First-principles data

We ran LDA on Nb2CSb MAX phase [P63/mmc] and found that its volume per atom is 15.5 Å^3/atom.
We ran rVV10 on Mg$_{2}$CaI$_{6}$ (magnesium calcium iodide) [C2/m] and found that its formation energy is -1.59 eV/atom.
When BaLaZr2O5 [P4/mmm] is calculated with r2SCAN, the volume per atom is 15.4 Å^3/atom.
We ran r2SCAN on ordered Ta$_{0.5}$Nb$_{0.5}$Al$_{3}$ [P4/mmm] and found that its calculated energy band gap is 0.00 eV.
When SnCdTeO$_{6}$ [P312] is calculated with HSE06, the lowest q = 0 optical phonon frequency ν$_{opt}$ (minus sign if imaginary) is 112.5 cm^-1.
When HgAg$_{2}$GeTe$_{4}$ [I-4] is calculated with HISS, the calculated min. direct gap is 0.955 eV.
We ran PET-MAD-S 1.6 (machine-learned potential) on SrAg2Ga2 [I4/mmm] (remark: doubtful: it relaxed to a cell whose proportions differ from the given one's by over 8%) and found that its formation energy is -0.37 eV/atom.
We ran PET-MAD-S 1.6 (machine-learned potential) on Nb$_{3}$HfC$_{2}$P$_{2}$ [P3m1] and found that its single-crystal elastic constant C44 is 169.7 GPa, its ν$_{H}$ is 0.234, its aggregate compressional wave velocity V$_{P}$ is 6.769 km s⁻¹, its S-wave velocity of the polycrystalline material is 3.988 km s⁻¹ and its Debye temperature from elastic constants is 546.2 K.
We ran HLE16 on Na4Ca4AsP3 [P-43m] and found that its conduction-band effective mass is 1.59 m_0.
When intermetallic RuAl$_{2}$ [I4/mmm] (uniaxial [001] strain of +1.5%) is calculated with r2SCAN, the E$_{strain}$ is 2.086 meV/atom and the uniaxial tensile stress (negative in compression) is 3.204 GPa.
When Ga$_{2}$InBP$_{4}$ [R3m] ((0001) in-plane biaxial strain of +1%) is calculated with GFN1-xTB (tight binding) (remark: without LO-TO splitting), the highest Γ-point phonon frequency is 646 cm^-1.
When La3NOS2 [C2/m] (+1.5% shear strain between [100] and [010]) is calculated with PBEsol (remark: without LO-TO splitting), the highest Γ-point phonon frequency is 530 cm^-1.
When ordered RhSn$_{1.5}$Si$_{0.5}$ [Fmm2] is calculated with rev-vdW-DF2 (remark: doubtful: it includes the strain energy of another functional's geometry), the formation energy is -0.17 eV/atom.
When ordered Ga$_{0.75}$Al$_{0.25}$Sb$_{0.5}$As$_{0.5}$ [Pm] is calculated with PET-OMat-S (machine-learned potential), the aggregate compressional wave velocity V$_{P}$ is 4.420 km s⁻¹, the S-wave velocity of the polycrystalline material is 2.583 km s⁻¹ and the Debye temperature from elastic constants is 284.9 K.
We ran r2SCAN on intermetallic Ta$_{5}$Ni [C2/m] and found that its volume per atom is 16.9 Å^3/atom.
When intermetallic Nb$_{3}$CoMo$_{4}$ [P4/mmm] is calculated with MACE-MPA-0 (machine-learned potential), the single-crystal elastic constant C44 is 34.81 GPa, the ν$_{H}$ is 0.387, the aggregate compressional wave velocity V$_{P}$ is 5.846 km s⁻¹, the S-wave velocity of the polycrystalline material is 2.510 km s⁻¹ and the Debye temperature from elastic constants is 334.8 K.
When Cd3Pt4In [I4/mmm] is calculated with PBEsol (remark: without LO-TO splitting), the highest Γ-point phonon frequency is 183 cm^-1.
When ordered Zn$_{0.25}$Cd$_{0.75}$Te [Pmm2] is calculated with PBEsol, the S-wave velocity of the polycrystalline material is 1.656 km s⁻¹ and the Debye temperature from elastic constants is 173.4 K.
When ordered MnIn$_{0.5}$Ga$_{0.5}$ [P4/mmm] is calculated with HSE06 (remark: doubtful), the volume per atom is 18.3 Å^3/atom.
We ran HSE06 on ordered Hf$_{0.5}$Zr$_{0.5}$Mn$_{2}$ [F-43m] (uniaxial [110] strain of -0.5%) (remark: doubtful) and found that its volume per atom is 18.1 Å^3/atom.
When ordered In$_{0.2}$Ga$_{0.4}$Al$_{0.4}$N [Imm2] is calculated with PET-OMAD-S (machine-learned potential), the volume per atom is 11.7 Å^3/atom.
When TiMoSSe3 [P3m1] (+1.6% biaxial strain in the (0001) plane) is calculated with LDA, the volume per atom is 19.8 Å^3/atom.
We ran SevenNet-0 (machine-learned potential) on RbKPtF6 [P312] and found that its incompressibility is 16 GPa.
We ran PBEsol on ordered AuCd$_{0.5}$Zn$_{1.5}$Al$_{0.5}$Ga$_{0.5}$S$_{4}$ [P1] (remark: without LO-TO splitting) and found that its highest Γ-point phonon frequency is 433 cm^-1.